Simulation summary

TaNbCo3Cu (Amm2), substitutional W on the Ta site (WTa), substitution level 1/6 by r²SCAN → unit-cell parameter a 7.781 Å, lattice parameter b 4.725 Å, lattice constant c 8.224 Å, ⟨dNN⟩ (dopant site, 16-fold coordination) 2.788 Å, volumetric strain based on volume per atom -0.299 %
Ga2AsSb (Pmn21), (100) surface, 8.3 Å film by HSE → surface formation energy 0.54 J/m²
W2S3Te (C2/m) by DFT-LDA (remark: doubtful: it includes the strain energy of another functional's geometry) → formation energy from the elements -0.78 eV per atom
double perovskite Ba2DyNbO6 by LDA+U → DOS near EF (about ±0.4 eV) 0.468 states/eV per atom, degree of spin polarisation around EF -87.65 %, largest local spin magnetic moment μ_spin 4.968 Bohr magnetons